| crystal | space group | system | theory | remark | result |
|---|---|---|---|---|---|
| α-cristobalite SiO₂(101) with a single-silanol density of 4.9 nm⁻² | - | reaction O-H* + BCl3 + NH3 → O-BCl2* + NH3·HCl (first ligand exchange), computational cell spanning 1.63 nm^2 | HSE06-D3(BJ)//r2SCAN+rVV10 with a CCSD(T) cluster correction | r2SCAN+rVV10 missed its lab check on barriers; a higher saddle may lie on the way; the saddle covers only a later part of the step | forward energy barrier from the beginning of the minimum-energy path 0.22 eV; transition state energy ETS referenced to the non-interacting reactants -2.19 eV |
| tetragonal SrTiO₃ | I4/mcm, no. 140 | ruthenium dopant on a titanium site (RuTi), charge 0, spin 1, about C1 symmetry, nucleus: O with 1 Ru at 1.94 Å, 1 Ti at 1.99 Å and 2 Sr at 2.68 to 2.69 Å, 1.94 Å from the atom with the most spin | hybrid DFT (HSE06) | some of the distortion may be the host's own | Np↑ − Np↓ in the atom's PAW sphere 0.101 electrons |
| a rearranged form of bare β-Si3N4(0001), after replacing 2 N by 3 O at 4.0 places per nm² | - | 1.50 nm² cell | rev-vdW-DF2//r2SCAN+rVV10 | a rebuilt layer, which a real surface needn't reach | modification-induced vacuum level shift, measured against the potential deep inside the slab 0.50 eV |
| aqueous cleavage of the Si-Si bond of SiH-Si at a corner of a ten-atom cage cut from silicon and capped with H, as on a (111) face (a cluster model of silicon) by HF with H3O⁺ | - | with 3 extra waters treated explicitly, 1 mol L⁻¹ preassembled etchant, direct pathway involving no adduct | LC-ωPBE-D3(BJ)/SMD//B3LYP-D4 | this method missed its lab check | Gibbs energy change ΔG for forming the prereaction complex from the separated reactants at 25 °C 28.9 kJ mol⁻¹; Gibbs free energy of the transition state (Si–F formation, Si–Si cleavage and 3 H transfers) relative to the separated reactants at 25 °C 173.0 kJ mol⁻¹; ΔGPC relative to isolated reactants (T = 25 °C) -13.5 kJ mol⁻¹ |
| reaction Rh(acac)(cod)* → Rh(cyclo[CCH2CH2CHCHCH2CH2CH])(acac)* + H* on Rh(211) precovered with 5.6 Al per nm² | - | 1.78 nm² cell, acac: acetylacetonate, cod: 1,5-cyclooctadiene | harmonic transition-state theory on RPBE//rev-vdW-DF2 | it may split as it lands; may be too fast, as any rise to the separated fragments isn't counted | log10 kf(200 °C) in s⁻¹ 10.4; log10 kf(300 °C) in s⁻¹ 11.1; log10 kf(400 °C) in s⁻¹ 11.6 |
| bixbyite In₂O₃ | Ia-3, no. 206 | osmium dopant on an indium site (OsIn), charge +1, spin 1, on the In site with 6 O at a mean 2.18 Å, about Ci symmetry, nucleus: In with 6 O at 2.12 to 2.29 Å, 3.36 Å from the atom with the most spin, mean of 2 alike | hybrid DFT (HSE06) | the isotropic part lacks core polarization | Fermi contact hyperfine parameter a of ¹¹⁵In 108 MHz; axial hyperfine parameter b for indium-115 (with A∥ = a + 2b) 3.36 MHz |
| RuO₂(110) clean surface | - | reaction Ti(NMe2)4 → Ti(NMe2)3* + NMe2* (dissociative adsorption), 1.18 nm² simulation cell | r2SCAN+rVV10 | not checked against measurements; other bonds change too; r2SCAN+rVV10's magnetism here may be an artefact | reaction energy relative to the separated reactants -3.48 eV |
| non-crystalline Ga-Zn oxide of metal composition Ga:Zn = 2:1 | - | O atom (of a hydroxyl; neighbours Ga at 1.93 Å (which has 4 O), Ga at 2.15 Å (6 O); H at 0.966 Å; 0.97 Å from the defect) at interstitial H (charge -1; as a hydroxyl; nearest metals Ga at 2.5 Å, Ga at 2.7 Å, Ga at 3.1 Å, Ga at 3.3 Å and Ga at 3.3 Å) | DFT (r2SCAN) | such values missed their lab check; a learned potential made the glass; metals trap two of the electrons; includes a lasting rearrangement of the glass; the sign means little, as η is near 1 | electric quadrupole coupling constant C_Q of the O-17 nucleus -6.78 MHz; quadrupolar asymmetry 0.90 |
| baddeleyite-type HfO₂ | - | hydrogen interstitial adjacent to an indium dopant on a hafnium site (Hᵢ–In_Hf), charge -1, spin 1/2, about C1 symmetry, nucleus: Hf with 7 O at 2.04 to 2.26 Å, 5.65 Å from the atom with the most spin | r2SCAN on HSE06 geometries | hardly checked against measurements for such a metal; this charge is never the stable one; the orbital term is left out, and may be large; the isotropic part lacks core polarization | isotropic hyperfine coupling constant of ¹⁷⁷Hf 15.1 MHz; ¹⁷⁷Hf dipolar HFC A_dip (A∥ = A_iso + 2A_dip) -0.40 MHz |
| a free-standing (001) film of 6 cation layers cut from polar orthorhombic (Pca21) Hf0.5Zr0.5O2 | - | polar axis c, Hf and Zr in alternate planes, with 1 × (3 O replaced by 2 N) on each face per 26 Å² cell, faces named by its polarization as cut | HSE06 on r2SCAN+rVV10 geometries | not checked against measurements; the film left that phase as it relaxed, and what it became depends on the search; the k-mesh can miss a band edge | ionization energy (IE) at the face with negative polarization charge 5.95 eV; electron affinity χ of the positively poled surface 3.78 eV; EA of the negatively polarized surface 2.26 eV; theoretical band gap (counting any surface states) 3.69 eV |
| the aqueous cleavage of the Si-Si bond of SiF3-SiH2SiH3 (a cluster model of silicon) by F⁻ | - | 3 further explicit waters, etchant at 1 mol/L, associative path | LC-ωPBE-D3(BJ)/SMD//B3LYP-D4 | this method missed its lab check | ΔG‡(25 °C, largest rise from reactants or any earlier minimum) 88.1 kJ mol⁻¹; log10 of the reaction rate per bond in 1/s from the Eyring equation at 25 °C with 1 M etchant -2.6 |
| freestanding (101)-oriented tetragonal ZrO₂ (P42/nmc) thin film with a thickness of 6 cation layers | - | bare slab with 2 Lu replacing Zr in the second cation layer and 1 oxygen vacancy per 45 Å² in-plane cell, indices in the 3.6 × 3.6 × 5.2 Å basis | one-shot HSE06 on r2SCAN+rVV10 orbitals and geometries | not checked against measurements | solution energy of lutetium for host + bixbyite Lu₂O₃ → Lu-doped host + monoclinic ZrO₂ -0.513 eV per Lu |
| a-In–Ga–Zn–O with cation ratio In:Ga:Zn = 1:1:2 | - | O atom (bonded to 1 In, 2 Ga and 1 Zn at 1.90 to 2.41 Å), quenched structure 8, no defects | LAK on r2SCAN geometries | such values missed their lab check; a learned potential made the glass | electric quadrupole coupling constant C_Q of the O-17 nucleus 2.10 MHz |
| the gas-phase silylation Nb(CH3)3Cl2 + Si2H6 → Nb(SiH3)(CH3)2Cl2 + SiH3CH3 | - | - | ωB97X-D3(BJ) | - | entropy change of the reaction at 298 K and 1 bar -9.2 J/(mol K); ZPE contribution to the enthalpy of reaction 8.1 kJ mol⁻¹ |
| freestanding (101)-oriented tetragonal HfO₂ (P42/nmc) thin film with a thickness of 6 cation layers | - | indexed on a 3.6 × 3.6 × 5.2 Å cell, with 2 H2O taken up on each face, doped with 2 Y for Hf and 1 O vacancy per 45 Å² cell, dopants in the second cation layer at the face with the lower vacuum level before doping | LDA on r2SCAN+rVV10 geometries | not checked against measurements; sensitive to the arrangement of H | vacuum-level step of the doped film minus that of the undoped film (each as the originally higher-level face minus the other) 1.10 eV |
| antipolar Pbca phase of Hf₀.₅Zr₀.₅O₂ with Be substituted on 3.12% of the cation sites and 1.56% of the O sites vacant for charge compensation | - | εxx = εyy = 0% referred to the polar phase's (111) plane, this phase's own lowest-energy orientation, one SQS realization, Zr₁₆Hf₁₅BeO₆₃ | r2SCAN+rVV10 | - | crystal volume per cation-sublattice site 33.50 Å³; in-plane film stress, averaged over the two in-plane directions (tensile > 0) 1.8 GPa |
| TiSi₂ | Fddd, no. 70 | chromium interstitial (Crᵢ) | DFT (r2SCAN) | not checked against measurements | E_sol(Cr) vs. bulk Cr 2.99 eV |
| CHCO adsorbed on Ir(100) | - | - | optB88-vdW//rev-vdW-DF2 | the same calculation in rev-vdW-DF2 missed its lab check | formation energy relative to CH₄(g), H₂O(g) and H₂(g) 1.97 eV |
| breakdown of CHCHCHCCH already adsorbed on Co/Si-terminated CoSi₂(110) into CHCCH* and C₂H₂* | - | - | optB88-vdW//rev-vdW-DF2 | not checked against measurements | reaction energy with each species adsorbed separately 0.77 eV |
| Pd₂Si | P-62m, no. 189 | iridium interstitial migration | DFT (r2SCAN) | - | QB(Ir, TS) from Bader charge analysis -0.95 e; Ir magnetic moment at the saddle point 0 Bohr magnetons; relaxation volume at the saddle point 26.9 Å³; closest Ir-Si contact in the saddle-point configuration 2.29 Å; closest Ir-Pd contact in the saddle-point configuration 2.63 Å |
| TaC | Fm-3m, no. 225 | cleavage along the (111) plane, cleaved between atomic layers 1.29 Å apart, one surface C-terminated and the other Ta-terminated | RPBE on rescaled r2SCAN geometries | not checked against measurements; may be of another magnetic state; may depend on the slab's thickness | relaxed cleavage energy (sum over both faces, 1×1 cell) 7.64 J m-2 |
| a single Fe adatom at a B step (with a triangular microfacet) of Hf(0001) | - | - | transition-state theory on PBEsol | the same calculation in r2SCAN+rVV10 missed its lab check on barriers; the adatom is metastable, as it's lower once it enters or rearranges the surface; functionals disagree on its spin; the prefactor is assumed, and may be tenfold off | exchange-mediated step-descent rate per path, 25 °C 3.1e+07 s⁻¹; exchange-mediated step-descent rate per path, 100 °C 3.6e+08 s⁻¹; exchange-mediated step-descent rate per path, 250 °C 6.2e+09 s⁻¹; exchange-mediated step-descent rate per path, 400 °C 3e+10 s⁻¹ |
| clean AlN(10-10) surface | - | N atom (bonded to 2 C and Hf, and to Al of the surface; one of 3 alike) of intact adsorbed Hf(NEtMe)4, areal coverage of 0.59 per square nanometer | PBEsol ΔSCF on r2SCAN+rVV10 geometries | its lab check passed, but had no case like this; partly dissociated, with a bond stretched by over 18%; at best metastable, as a reacted form is lower | EB(N 1s) (adsorbate-free surface E_vac = 0, calibrated to one experimental line) 403.49 eV; nitrogen 1s core-electron binding energy shift (ΔCEBE) from the same level in the substrate 2.13 eV |
| freestanding ZrO₂ membrane with (001) faces and 6 cation layers, derived from the polar oIII polymorph (Pca2_1) | - | polar c axis, 1×2 supercell, 2 OH⁻ adsorbed on the positive surface and as many H⁺ on the negative, 1 Zn substituting for Zr and 1 O vacancy, all per 53 Å² cell, dopants in the central layers | PBEsol on r2SCAN+rVV10 geometries | not checked against measurements; the doped film is only metastable; includes a rearrangement of a face | incorporation energy of Zn from wurtzite ZnO, with monoclinic ZrO₂ as by-product 0.687 eV per Zn |
| one Y atom on suspended single-layer 1H-MoSe₂ with two adjacent Se2 double vacancies, each an empty column | - | at its adsorption site | r2SCAN+rVV10 | this method missed its lab check | atom–sheet distance, measured from the sheet's mid-plane 2.27 Å |
| zincite (ZnO) | - | vanadium dopant on a zinc site, charge +1, spin 1, about C3v symmetry, nucleus: Zn with 4 O at 1.95 to 2.04 Å, 3.22 Å from the atom with the most spin, mean of 3 alike | hybrid DFT (HSE06) | the isotropic part lacks core polarization | isotropic part of the zinc-67 hyperfine coupling 2.43 MHz; ⁶⁷Zn dipolar hyperfine coupling T (A∥ = a_iso + 2T) 0.21 MHz |
| N-terminated ε-TaN(10-11) with one Ta atom 3.3 Å below the surface replaced by S | - | - | BEEF-vdW on rescaled rev-vdW-DF2 geometries | the same calculation in rev-vdW-DF2 missed its lab check on pure metals | E_sub (S from H₂S(g) − H₂(g), Ta to Ta(s)) 5.14 eV |
| decomposition of surface-bound (CH₃)₃CNH₂ to surface-bound (CH₃)₃CNH and H on Mo(110) with 1.7 coadsorbed C₆H₆ per nm² | - | periodic surface cell of 1.75 square nanometres | harmonic transition-state theory on RPBE//rev-vdW-DF2 | any barrier to entering the layer is left out; may be too fast, as any rise to the separated fragments isn't counted | common logarithm of the reaction probability per surface collision from the gas phase at 300 °C, layer blocking not included -12.5 |
| a-InGaZnO₄ model prepared by cooling at 3 K/ps | - | hydroxyl's O at an O vacancy holding two H (charge +2) | r2SCAN ΔSCF | a learned potential made the glass; some sites include a lasting rearrangement of the glass | intersite spread in the chemical shift of the O 1s photoelectron binding energy (1σ, 8 sites) 0.45 eV |
| W(CO)₆ on hydroxylated β-Ga₂O₃(010) carrying 5.8 on-top and 5.8 bridging OH groups per square nanometre | - | intact molecule, surface coverage 0.73 nm^-2 | r2SCAN+rVV10 | - | shortest donor-H-to-acceptor distance in O-H···O hydrogen bonds from the surface 2.07 Å; largest change in d(W–C) from the free to the adsorbed molecule -0.033 Å |
| regular Si–O bond, near-interface, SiO₂ on 4H-SiC polar faces, model #3 | - | 0.2 Å into the amorphous SiO2 from interface 1, the Si face, (0001), of 4H-SiC against SiO2, total charge 0, reaction: Si-O + HF → Si-F + H-O | HISS | one path at one site in one model; not checked against measurements | energy change from the isolated neutral site and gaseous HF to the initial state 0.00 eV; transition-state energy relative to the isolated neutral site and gas-phase HF 0.81 eV; ΔEFS vs. neutral site + HF(g) -0.86 eV |
| amorphous In-Zn oxide (In:Zn = 5:1) | - | In atom (bonded to 6 O; 3.44 Å from the defect) at interstitial H (charge -1; as H on metal; nearest metals In at 1.9 Å, In at 2.0 Å, Zn at 2.7 Å, In at 3.2 Å and In at 3.4 Å) | HSE06 on r2SCAN geometries | such values missed their lab check, which had only other elements; a learned potential made the glass; usually not the lowest form at this charge | ¹¹⁵In quadrupolar coupling constant C_Q 173 MHz |